holmium gold antimonide (Ho₅Au₂Sb) (space group I4/mcm, No. 140); r²SCAN; electric field gradient V_zz at Sb: -6.02 ×10²¹ V/m²; EFG asymmetry parameter η at the Sb site: 0.00; unsigned quadrupole coupling constant (QCC) of Sb: 79.0 MHz; maximum antimony nuclear quadrupole resonance (NQR) frequency: 23.7 MHz
TaPd6Ag3 (space group P21/m); r²SCAN; electric field gradient V_zz at Ta: 4.07 ×10²¹ V/m²; EFG asymmetry parameter η at the Ta site: 0.15; unsigned quadrupole coupling constant (QCC) of Ta: 312 MHz; maximum tantalum nuclear quadrupole resonance (NQR) frequency: 66.6 MHz
lanthanum rhodium antimonide (La₂Rh₃Sb₂) (space group I2₁3, No. 199); r²SCAN; electric field gradient V_zz at Sb: -20.2 ×10²¹ V/m²; EFG asymmetry parameter η at the Sb site: 0.00; unsigned quadrupole coupling constant (QCC) of Sb: 265 MHz; maximum antimony nuclear quadrupole resonance (NQR) frequency: 79.6 MHz
cesium lead oxide (Cs₄PbO₄) (space group P2₁/c, No. 14); r2SCAN+rVV10; electric field gradient V_zz at Pb: 5.07 ×10²¹ V/m²; EFG asymmetry parameter η at the Pb site: 0.88
SrRu4P12 (space group Im-3); r²SCAN; electric field gradient V_zz at Sr: 0.00 ×10²¹ V/m²; electric field gradient V_zz at Ru: 8.47 ×10²¹ V/m²; EFG asymmetry parameter η at the Ru site: 0.00; unsigned quadrupole coupling constant (QCC) of Ru: 94.2 MHz; maximum ruthenium nuclear quadrupole resonance (NQR) frequency: 28.3 MHz; electric field gradient V_zz at P: -4.88 ×10²¹ V/m²
C₁₁H₁₁ClN₅O₇Re (space group P1̄, No. 2); r2SCAN+rVV10; electric field gradient V_zz at Re: 3.96 ×10²¹ V/m²; EFG asymmetry parameter η at the Re site: 0.29; unsigned quadrupole coupling constant (QCC) of Re: 186 MHz; maximum rhenium nuclear quadrupole resonance (NQR) frequency: 54.9 MHz; electric field gradient V_zz at Cl: 0.40 ×10²¹ V/m²; EFG asymmetry parameter η at the Cl site: 0.96
rubidium actinium sulfide (RbAcS₂) (space group R3̄m, No. 166); r2SCAN+rVV10; electric field gradient V_zz at S: 0.22 ×10²¹ V/m²; EFG asymmetry parameter η at the S site: 0.00; unsigned quadrupole coupling constant (QCC) of S: 0.370 MHz; maximum sulfur nuclear quadrupole resonance (NQR) frequency: 0.185 MHz
intermetallic Y₂Co₃Ru (space group P6₃/mmc, No. 194); r²SCAN; electric field gradient V_zz at Y: -1.56 ×10²¹ V/m²; EFG asymmetry parameter η at the Y site: 0.00; electric field gradient V_zz at Co: 1.67 ×10²¹ V/m²; EFG asymmetry parameter η at the Co site: 0.99; unsigned quadrupole coupling constant (QCC) of Co: 17.0 MHz; maximum cobalt nuclear quadrupole resonance (NQR) frequency: 3.25 MHz